{"formula": "cubic strontium fluoride", "sg": "Fm3̄m", "case": "-1% (110) biaxial strain", "xc": "LDA", "lowest optical phonon at the zone centre (negative if imaginary) [cm⁻¹]": 239.1}
{"formula": "α-titanium nitride bromide", "case": "-0.75% (001) biaxial strain", "xc": "PBE+D3(BJ)", "lowest optical phonon at the zone centre (negative if imaginary) [cm⁻¹]": 69.12}
{"formula": "Li₃Zn", "sg": "Fm3̄m", "xc": "MACE-MPA-0 (machine-learned potential)", "lowest optical phonon at the zone centre (negative if imaginary) [cm⁻¹]": 154.6}
{"formula": "SnPtS4", "sg": "P2/m", "case": "-2.25% biaxial strain in the (001) plane", "xc": "PBE+D3(BJ)", "lowest optical phonon at the zone centre (negative if imaginary) [cm⁻¹]": 102.5}
{"formula": "tin(II) iodide", "case": "two-dimensional (2D) nanosheet", "xc": "rSCAN", "lowest optical phonon at the zone centre (negative if imaginary) [cm⁻¹]": 58.65}
{"formula": "vanadium ditelluride", "case": "two-dimensional (2D) nanosheet, using the TaTe₂ cell parameters", "xc": "PBE", "lowest optical phonon at the zone centre (negative if imaginary) [cm⁻¹]": 96.63}
{"formula": "Be₂RuPt", "sg": "P4/mmm", "case": "P = 6 GPa", "xc": "PBE", "remark": "doubtful", "lowest optical phonon at the zone centre (negative if imaginary) [cm⁻¹]": 222.0}
{"formula": "RuSi₂", "sg": "Fm3̄m", "xc": "SCAN", "lowest optical phonon at the zone centre (negative if imaginary) [cm⁻¹]": 271.2}
{"formula": "cubic calcium titanate", "sg": "Pm3̄m", "lab value": "CaTiO3 (Pnma): refractive index 2.35 (average index); CaTiO3 (perovskite, Pnma): electronic permittivity 6.3, size of the birefringence 0.017 (at 589 nm)", "xc": "PBEsol", "lowest optical phonon at the zone centre (negative if imaginary) [cm⁻¹]": -141.5, "mean electronic relative permittivity": 6.277, "long-wavelength refractive index (mean over directions)": 2.505, "birefringence (extraordinary less ordinary index)": 0.000}
{"formula": "GaNbC2", "sg": "P63mc", "case": "on the lattice of GaVC2", "xc": "PBE", "lowest optical phonon at the zone centre (negative if imaginary) [cm⁻¹]": 86.38}
{"formula": "Sc₂GaN₃", "sg": "Immm", "xc": "PBE", "lowest optical phonon at the zone centre (negative if imaginary) [cm⁻¹]": 74.46}
{"formula": "MgCdCl₄", "case": "two-dimensional (2D) nanosheet", "xc": "PBE+D3(BJ)", "remark": "doubtful", "lowest optical phonon at the zone centre (negative if imaginary) [cm⁻¹]": 101.5}
{"formula": "CoAgAl", "sg": "P3m1", "xc": "EAM (force field)", "lowest optical phonon at the zone centre (negative if imaginary) [cm⁻¹]": 89.34}
{"formula": "MoSSe", "sg": "P-6m2", "case": "at 3 GPa", "xc": "PET-OMAD-S+D3(BJ) (machine-learned potential)", "lowest optical phonon at the zone centre (negative if imaginary) [cm⁻¹]": 44.74}
{"formula": "4H-Ge", "sg": "P63/mmc", "case": "-2% biaxial strain in the (0001) plane", "xc": "PET-OMAD-S (machine-learned potential)", "lowest optical phonon at the zone centre (negative if imaginary) [cm⁻¹]": 46.26}
{"formula": "GeSSe", "case": "two-dimensional (2D) nanosheet, in-plane strain: -1.5%, biaxial", "xc": "PBEsol", "remark": "doubtful: the k-mesh, or the interpolation on it, may be too coarse", "lowest optical phonon at the zone centre (negative if imaginary) [cm⁻¹]": 113.6}
{"formula": "Ge₅SiN₈", "sg": "R3̄m", "xc": "PET-OMat-S (machine-learned potential)", "lowest optical phonon at the zone centre (negative if imaginary) [cm⁻¹]": 147.2}
{"formula": "sodium tetrachloroindate", "sg": "P3m1", "xc": "LDA", "remark": "doubtful", "lowest optical phonon at the zone centre (negative if imaginary) [cm⁻¹]": 62.60}
{"formula": "RbYS₂", "sg": "R3̄m", "xc": "PBEsol", "lowest optical phonon at the zone centre (negative if imaginary) [cm⁻¹]": 77.97, "mean electronic relative permittivity": 5.019, "long-wavelength refractive index (mean over directions)": 2.240, "birefringence (extraordinary less ordinary index)": -0.247}
{"formula": "GeSiO₄", "sg": "P2₁", "case": "-0.5% (001) biaxial strain", "xc": "PBEsol", "lowest optical phonon at the zone centre (negative if imaginary) [cm⁻¹]": 63.34}
{"formula": "B27 titanium monosilicide", "case": "+1% [001] uniaxial strain", "xc": "r²SCAN", "lowest optical phonon at the zone centre (negative if imaginary) [cm⁻¹]": 170.8}
{"formula": "Ni₄PdCuSn₂", "sg": "R3̄m", "xc": "PET-OMat-S (machine-learned potential)", "lowest optical phonon at the zone centre (negative if imaginary) [cm⁻¹]": 75.09}
{"formula": "HgCd₂S₂Se", "sg": "P3m1", "xc": "Stillinger-Weber (force field)", "lowest optical phonon at the zone centre (negative if imaginary) [cm⁻¹]": 57.68}
{"formula": "LuBi₂O₄Cl", "sg": "P4/mmm", "case": "-1% (001) biaxial strain", "xc": "PBE", "lowest optical phonon at the zone centre (negative if imaginary) [cm⁻¹]": 55.36, "mean electronic relative permittivity": 5.421}
{"formula": "Al₃As₂Sb", "sg": "P3m1", "xc": "PBEsol", "lowest optical phonon at the zone centre (negative if imaginary) [cm⁻¹]": 35.28}
{"formula": "alpha-titanium", "case": "+1.5% (0001) biaxial strain", "xc": "GFN1-xTB (tight binding)", "lowest optical phonon at the zone centre (negative if imaginary) [cm⁻¹]": 154.5}
{"formula": "PtNi3GeSi3", "sg": "Pm", "xc": "PET-OMat-S (machine-learned potential)", "lowest optical phonon at the zone centre (negative if imaginary) [cm⁻¹]": 100.6}
{"formula": "GaAlNP", "sg": "P3m1", "case": "+1% uniaxial strain along [0001]", "xc": "PBEsol", "lowest optical phonon at the zone centre (negative if imaginary) [cm⁻¹]": 119.5}
{"formula": "CdZn₄S₅", "sg": "R3m", "xc": "PBEsol", "lowest optical phonon at the zone centre (negative if imaginary) [cm⁻¹]": 39.05}
{"formula": "1T-NbTe2", "sg": "P-3m1", "case": "-3% biaxial strain in the (0001) plane", "xc": "vdW-DF-C09", "lowest optical phonon at the zone centre (negative if imaginary) [cm⁻¹]": 109.7}
{"formula": "B11 TiCu", "case": "P = 1.5 GPa", "xc": "PBE", "lowest optical phonon at the zone centre (negative if imaginary) [cm⁻¹]": 175.9}
{"formula": "SnBeS2", "sg": "P4mm", "xc": "rev-vdW-DF2", "lowest optical phonon at the zone centre (negative if imaginary) [cm⁻¹]": -164.3}